DFT results

According to HSE06//r2SCAN+rVV10, GaN(10-10) whose top Ga and N atoms carry one OH and one H respectively, after adsorbing 4.1 HF per nm² (A = 0.99 nm² per surface cell) (remark: a rebuilt layer, which a real surface needn't reach) has an E_vac(modified) − E_vac(unmodified), each relative to the potential deep in the slab of -0.34 eV. According to optB88-vdW//rev-vdW-DF2, the step Ti(CH3CH(CH3)O)* → Ti* + CH3CH(CH3)O* on the Si/Ti-terminated Ti5Si3(0001) surface (remark: the same calculation in rev-vdW-DF2 missed its lab check; the program warned about an electronic state) has an intrinsic activation energy of the surface step, from the adsorbed reactant of 0.69 eV. At the r2SCAN ΔSCF on r2SCAN+rVV10 geometries level, a surface Zn atom (bonded to 3 O, and to N of the adsorbate; 1.2 Å below the adsorbate-free surface's top heavy atom) beside intact adsorbed NH3 on (0001) face of wurtzite-structure ZnO after hydroxylation, carrying 5.6 OH bridges per nm² (areal coverage of 0.92 per square nanometer) (remark: the slab has an unscreened polarization field; a bond of the surface opens) shows a Zn 2p3/2 final-state shift vs. the substrate line of 0.15 eV. According to optB88-vdW//rev-vdW-DF2, the reaction SiH3Cl* → SiH3* + Cl* on Si-terminated PtSi(011) (axes b < a < c) precovered with 6.3 Cl per nm² (lateral cell area: 1.58 nm²) (remark: not checked against measurements; the layer rearranges into a higher form than its reference, and a lower one may exist; the surface itself rearranges) has a ΔE_rxn (species adsorbed separately) of 0.53 eV. At the harmonic transition-state theory on optB88-vdW//rev-vdW-DF2 level, *SiH4 → *SiH3 + *H on Rh(211) predosed with chlorine to 5.6 atoms nm⁻² (lateral cell area: 1.07 nm²) (remark: the same calculation in rev-vdW-DF2 missed its lab check on clean surfaces' barriers; any barrier to entering the layer is left out; no saddle, as the path falls straight to the products) shows a log10 of the reactive uptake coefficient at 300 °C, excluding site blocking by the layer of -0.6. According to DFT-r2SCAN, Cl grain-boundary diffusion in fcc Au along the Σ5 (210)[001] symmetric tilt boundary (remark: this method missed its lab check; may depend on the cell's width) has an activation enthalpy of diffusion in the [1-20] direction, including any defect formation enthalpy of 0.77 eV, a change in diffusion activation energy from bulk to boundary (direction of lowest activation energy) of -0.08 eV and a lowest grain-boundary diffusion activation energy relative to bulk, including the segregation energy of -0.76 eV. According to r2SCAN+rVV10//rev-vdW-DF2, SiH3Cl* dissociating to SiH3* + Cl* on Co/Si-terminated CoSi(100) at 0.6 iPr-dad/nm² (1.56 nm² cell, iPr-dad: 1,4-diisopropyl-1,4-diazabutadiene) (remark: the same calculation in rev-vdW-DF2 missed its lab check on clean surfaces' barriers; the slab's lower magnetic state isn't used; the clean surface's value is doubtful; the clean surface's cell may differ in width) has a change in transition-state energy from the clean surface, with both energies relative to the gas of -0.27 eV. At the DFT-PBEsol level, Ru_i in hafnon (HfSiO4) (in the most stable geometry along its diffusion pathway) (remark: not checked against measurements) shows a trace of the relaxation volume tensor for q = +2, EF at the VBM of 9.0 Å^3 and a relaxation volume in charge state +2 with the Fermi level at the conduction band minimum of 16.3 Å^3. According to RPBE, a 5-atom Nb cluster on bare ZrN(100) (unreacted with the surface) (remark: the same calculation in r2SCAN+rVV10 missed its lab check) has an E_upright/heaped − E_flat of -0.04 eV. At the optB88-vdW//rev-vdW-DF2 level, the surface reaction HCOOH(ads) → COOH(ads) + H(ads) on Ir(211) precovered with 1.6 ethylcyclopentadienyl groups per nm² (lateral cell area: 1.82 nm²) (remark: not checked against measurements) shows a ΔE_rxn (species adsorbed separately) of -0.97 eV. According to DFT-r2SCAN, an O atom (bonded to 3 Ga; 3.21 Å from the defect) at an O vacancy holding two H (charge 0; as two H on metals; the missing O was bonded to 1 In, 1 Ga and 2 Zn; nearest metals Zn at 1.9 Å, Zn at 2.0 Å, In at 2.2 Å, Ga at 2.3 Å and Ga at 3.6 Å) in a-InGaZnO (In:Ga:Zn = 1:4:1) (remark: such values missed their lab check; a learned potential made the glass; includes a lasting rearrangement of the glass) has a C_Q(¹⁷O) of 4.04 MHz and an electric-field-gradient (EFG) asymmetry η of 0.40. At the rev-vdW-DF2 level, Al(CH3)Cl2* → AlCl2* + CH3* on Al/Ru-terminated RuAl(110) (remark: this method puts whole depositions too far uphill) shows a ΔE_rxn (species adsorbed separately) of 0.05 eV. At the HSE06 on r2SCAN geometries level, a Ga atom (bonded to 4 O and 1 H; to 4 O without the defect; 1.83 Å from the defect) at interstitial H (charge -1; as H on metal; nearest metals Ga at 1.6 Å, Ga at 1.8 Å, Ga at 3.3 Å, Ga at 3.3 Å and Ga at 3.4 Å) in a-Ga2O3 (remark: such values missed their lab check; a learned potential made the glass; usually not the lowest form at this charge) shows a ⁷¹Ga C_Q of -19.1 MHz. According to optB88-vdW//rev-vdW-DF2, the reaction 3 HfI4(g) + 9/2 N2H4(g) → Hf3N4(s) + 3/2 N2(g) + 2 NH3(g) + 12 HI(g) (remark: this method missed its lab check, putting depositions too far uphill) has a reaction energy (electronic) of 0.38 eV, a ΔG_rxn (200 °C, each gas at 1 bar) of -6.09 eV, a ΔG_rxn (300 °C, each gas at 1 bar) of -7.05 eV and a ΔG_rxn (400 °C, each gas at 1 bar) of -8.02 eV. According to DFT-HSE06, the V_Al–C_Al center in sapphire (Al2O3) (charge 0, spin 1, about C1 symmetry, nucleus: O with 4 Al at 1.86 to 2.04 Å, 9.98 Å from the atom with the most spin) (remark: the ground state is unsure) has an oxygen-17 hyperfine interaction tensor eigenvalue closest to zero of -2.59 MHz, a ¹⁷O principal hyperfine coupling constant (middle by magnitude) of -2.61 MHz, a largest-magnitude principal value of the ¹⁷O hyperfine tensor of -35.9 MHz and a core contribution to the ¹⁷O Fermi contact term of 9.08 MHz. According to HSE06 (partly with r2SCAN force constants) + T-matrix and Boltzmann transport, Mg_Hf in monoclinic HfO2 (q = +1, S = 1/2, no electron-phonon scattering, defect density 1e20 cm⁻³, orientational average) (remark: the same calculation in r2SCAN missed its lab check on dopants that give free carriers; the defect's scattering is probably a little low; leaves out scattering by the defect's spin or reorientation; the host's anharmonic force constants fit less well than usual) has a drop in κ_lat at room temperature of 30 % and an additional thermal resistivity at room temperature of 33 m K/kW.